Rh [Fm-3m, no. 225], (111) cleavage through a layer of substitutional Os on Rh sites, 4.0 Os per nm² or 1 per 4 primitive cells of the plane, neutral cell, cut between atomic planes 2.19 Å apart by DFT (r2SCAN) (remark: this method missed its lab check; r2SCAN probably overstates the clean faces' magnetism) => relaxed ΔW_sep per Os atom (bulk-to-surface E_seg, negative if embrittling) 0.39 eV, relative change in relaxed work of separation with respect to the pure crystal 5.5 %